formula, system, method, remark, result
Nb_6 cluster supported on a MoS2 monolayer, minimum-energy surface-parallel geometry, r²SCAN+rVV10, -, "minimum Nb–Nb distance within the cluster 2.88 angstrom; closest contact with a surface S atom 2.32 angstrom; net Bader charge of the cluster 4.81 e; total Hirshfeld spin moment of the cluster 0.1 μB; cluster–support adhesion energy, E_adh (gas-phase cluster fixed in the adsorbed geometry as reference, positive for binding) 12.21 eV"
Nb_5 cluster supported on a WSe2 monolayer, minimum-energy surface-parallel geometry, r²SCAN+rVV10, the program warned about an electronic state, "minimum Nb–Nb distance within the cluster 2.22 angstrom; closest contact with a surface Se atom 2.60 angstrom; net Bader charge of the cluster 1.11 e; total Hirshfeld spin moment of the cluster 0.8 μB; cluster–support adhesion energy, E_adh (gas-phase cluster fixed in the adsorbed geometry as reference, positive for binding) 3.78 eV"